Simulation summary

- substitutional Al on the Ga site plus added F near the a-SiO2/a-InGaZnO4 heterointerface (interface model 2), 6.4 Å into the a-InGaZnO4 from interface 1: DFT-HSE06 (remark: one site in one model; includes a wider rearrangement of the stack; its depth differs with its charge; not checked against measurements) ΔE of the passivation reaction with F2 molecules as reference, E_F = midgap of a-InGaZnO4 (ΔE < 0 exothermic) -1.46 eV, E_reaction (passivation by HF, −1/2 H2) at E_F = E_midgap of a-InGaZnO4, negative for exothermic 1.44 eV
- an O vacancy with added F near the interface of amorphous HfO2 on amorphous InGa3Zn2O8, 0.7 Å into the amorphous InGa3Zn2O8 from interface 2: DFT-HSE06 (remark: one site in one model; a lower structure may be missing; not checked against measurements) ΔE of the passivation reaction with F2 molecules as reference, E_F = midgap of a-InGa3Zn2O8 (ΔE < 0 exothermic) -2.85 eV, E_reaction (passivation by HF, −1/2 H2) at E_F = E_midgap of a-InGa3Zn2O8, negative for exothermic 0.05 eV
- a Si dangling bond (backed by three O) with added F near the interface of nitrided SiO2 on Si(001), 5.9 Å into the amorphous SiO2 from interface 1: DFT-HSE06 (remark: one site in one model; the site was built around H, so may be tight; a lower structure may be missing; not checked against measurements) passivation reaction energy referenced to molecular F2 (E_F at Si mid-gap, negative = exothermic) -5.88 eV, passivation energy with HF, releasing 1/2 H2 (negative if exothermic, Fermi level at Si midgap) -2.98 eV
- O-deficient site (V_O) with added F close to the a-HfO2/a-InGaZn4O7 interface, 6.7 Å into the a-InGaZn4O7 from interface 1: HISS (remark: one site in one model; a lower structure may be missing; not checked against measurements) ΔE of the passivation reaction with F2 molecules as reference, E_F = midgap of a-InGaZn4O7 (ΔE < 0 exothermic) -2.53 eV, E_reaction (passivation by HF, −1/2 H2) at E_F = E_midgap of a-InGaZn4O7, negative for exothermic 0.51 eV
- an O vacancy with added 2 F near the interface of amorphous Al2O3 on amorphous InGaZnO4, 5.1 Å into the amorphous Al2O3 from interface 2: DFT-r2SCAN (remark: one site in one model; includes a wider rearrangement of the stack; a lower structure may be missing; not checked against measurements) ΔE of the passivation reaction with F2 molecules as reference, E_F = midgap of a-InGaZnO4 (ΔE < 0 exothermic) -4.85 eV, ΔE for passivation by 2 HF with H2 released, negative if exothermic, E_F at mid-gap of a-InGaZnO4 0.78 eV
- C dangling bond (backed by three Si, a C adatom over a second-layer C) with added F near the interface of SiO2 on the polar faces of 4H-SiC, depth 0.4 Å from interface 1 into amorphous SiO2, 4H-SiC Si face (0001): DFT-HSE06 (remark: one site in one model; the site was built around H, so may be tight; a lower structure may be missing; not checked against measurements) passivation energy E_pass vs. F2 molecules at E_F = E_v + E_g/2 of 4H-SiC (exothermic if negative) -3.07 eV, passivation reaction energy (negative if exothermic) from HF, releasing 1/2 H2 (Fermi level at mid-gap of 4H-SiC) -0.16 eV